DFT results

Crystal & Symmetry & System & Method & Remark & Result \\
\hline
zircon-type ZrSiO$_4$ & - & defect pair of H at an interstitial site and a vacant Si site (H$_{\mathrm{i}}$–Va$_{\mathrm{Si}}$), q = -3 & DFT-r2SCAN & - & Bader charge of one O atom 1.3 Å from the defect center -1.33 e; Bader charge of one O atom 1.8 Å from the defect center -1.20 e; Bader charge of one O atom 1.9 Å from the defect center -1.19 e; Bader charge of one O atom 2.0 Å from the defect center -1.17 e; Bader charge of one Zr atom 2.7 Å from the defect center 2.73 e; Bader charge of one Zr atom 2.9 Å from the defect center 2.72 e \\
α-cristobalite SiO2(101) with 4.9 Si-CH3 per nm² & - & surface Si atom (bonded to 3 O, and to O of the adsorbate; 2.3 Å below the adsorbate-free surface's top heavy atom) beside reacted RuO4 (turned into CH3O4Ru (with CH3 from the slab, on Si)), coverage 0.61 per nm² & r²SCAN ΔSCF on r²SCAN+rVV10 geometries & its lab check passed, but had no case like this; other products may be lower & E$_B$(Si 2p3/2) (adsorbate-free surface E$_{vac}$ = 0, calibrated to one experimental line) 107.46 eV; ΔE$_B$(Si 2p3/2) relative to the substrate line 0.00 eV; initial-state component of the Si 2p3/2 binding energy shift with respect to the substrate line 0.13 eV; final-state contribution to the Si 2p3/2 core-level shift relative to the substrate peak -0.13 eV \\
hexagonal La2O3 & P-3m1 & Si on La's site next to Zr on La's site, charge +2, C1 but nearly Cs symmetry, local vibrational mode: the 3rd highest of 4 found about its light atoms, mainly a stretch of O-Si & DFT-r2SCAN & its lab check passed, but had no case like this & isotopic shift Δν in the harmonic approximation (³⁰Si relative to ²⁸Si at the Si atom of the defect) -4.9 cm⁻¹; change in harmonic vibrational frequency on ¹⁸O labelling of one ¹⁶O lying 1.67 Å from the Si of the defect -28.3 cm⁻¹ \\
gas-phase reaction of the precursor Ir(hfac)(CO)$_2$ with the co-reactant CH$_3$OH, giving IrH(CH$_3$O)(hfac)(CO)$_2$ by oxidative addition & - & hfac: hexafluoroacetylacetonate & PW6B95-D3(BJ)//ωB97X-D3(BJ) & the same calculation in ωB97M-V missed its lab check on activation energies & Δ‡H at 298 K (singlet PES, referenced to separated reactants) 161.9 kJ/mol \\
single Pt adatom on 3% biaxially tensile-strained Ag(111) & - & - & DFT-PBEsol & not checked against measurements & lowest hopping diffusion barrier 0.070 eV \\
amorphous indium zinc oxide with an atomic In:Zn ratio of 1:5 & - & Zn atom (bonded to 3 O; 3.75 Å from the defect) at an O vacancy (charge +2; the missing O was bonded to 4 Zn; nearest metals Zn at 2.1 Å, Zn at 2.4 Å, Zn at 2.5 Å, Zn at 3.1 Å and Zn at 3.2 Å) & LAK on r²SCAN geometries & such values missed their lab check; a learned potential made the glass; includes a lasting rearrangement of the glass & C_Q(⁶⁷Zn) 52.9 MHz \\
gas-phase proton-transfer reaction SiBr$_3$NH$_2$ + NH$_3$ → SiBr$_2$(NH$_2$)$_2$ + HBr & - & - & ωB97M-V//ωB97X-D3(BJ) & - & Eckart transmission coefficient for the highest-energy transition state at 100 °C 1; Eckart transmission coefficient for the highest-energy transition state at 200 °C 1; Eckart transmission coefficient for the highest-energy transition state at 300 °C 1; Eckart transmission coefficient for the highest-energy transition state at 400 °C 1 \\
aqueous conversion of [Cu(NO3)3]²⁻ (distorted trigonal planar, singlet, ligand bound by 3 O) to [Cu(NO3)3(H2O)]²⁻ (tetrahedral, singlet, ligand bound by 3 O) & - & balanced by liquid water; ligand, in any protonation state: nitrate & PBE0-D3(BJ)/SMD//B3LYP-D4 with no outer waters & not checked against measurements & standard Gibbs free energy change at 25 °C 5.0 kJ/mol \\
reaction CH3* → CH2* + H* on Al-terminated γ-TiAl(110) precovered with 10.2 CH3 per nm² & - & cell cross-section 1.37 nm^2 & optB88-vdW//rev-vdW-DF2 & the same calculation in rev-vdW-DF2 missed its lab check on clean surfaces' barriers; the surface itself rearranges; the layer rearranges into a lower form than its reference; the layer has a lower arrangement that the search missed; counts from the reactant's rearranged layer; the top may be too high, as its layer is in a higher form than the reactant's; may include a further rebuilding of the surface & intrinsic activation energy of the surface step, from the adsorbed reactant 0.62 eV; reverse activation barrier from the separately adsorbed products 1.54 eV \\
a-InGaZnO (In:Ga:Zn = 3:2:1) & - & Ga atom (bonded to 4 O at 1.82 to 1.88 Å), defect-free quenched configuration #7 & DFT-r2SCAN & such values missed their lab check; a learned potential made the glass & ⁷¹Ga quadrupolar coupling constant C_Q -20.8 MHz; quadrupole asymmetry parameter η 0.17 \\
aqueous cleavage of the Ge-Ge bond of Ge(OGeH3)3-GeH3 (a cluster model of germanium under its native oxide) by HF & - & 3 additional explicit water molecules, 1 M etchant, associative mechanism & PBE0-D3(BJ)/SMD//B3LYP-D4 & this method missed its lab check & ΔG$_{RC}$ relative to isolated reactants (T = 25 °C) 13.7 kJ/mol; Gibbs activation energy ΔG‡ of TS1 measured from the separate reactants (2 H transfers with formation of the Ge-F bond, 25 °C) 48.8 kJ/mol; relative Gibbs energy of intermediate 1 (adduct, 25 °C, separated reactants = 0) 51.1 kJ/mol; free energy of the second transition state (Ge–Ge bond breaking) with respect to the isolated reactants at 25 °C 157.5 kJ/mol; free energy of intermediate 2, with the bond cleaved and a new group on the centre, relative to the isolated reactants at 25 °C 139.3 kJ/mol; Gibbs free energy of TS3 (2 H transfers) relative to the separated reactants at 25 °C 140.0 kJ/mol \\
c-indium oxide & - & defect pair of an O interstitial and a Zr atom occupying an In lattice site (O$_{\mathrm{i}}$–Zr$_{\mathrm{In}}$), charge 0, spin 1/2, on the In site with 6 O at a mean 2.19 Å, about C1 symmetry, nucleus: O with 1 Zr at 2.01 Å, 1 O at 2.09 Å and 1 In at 2.10 Å, part of the defect and with the most spin & PBEsol on HSE06 geometries & this charge is never the stable one & Fermi contact hyperfine coupling a$_{iso}$ of ¹⁷O -32.2 MHz; A$_{dip}$(¹⁷O) (A∥ = A$_{iso}$ + 2A_dip) -78.0 MHz; ¹⁷O quadrupolar coupling constant C$_Q$ -7.64 MHz; Voronoi spin population of the atom 0.499 electrons \\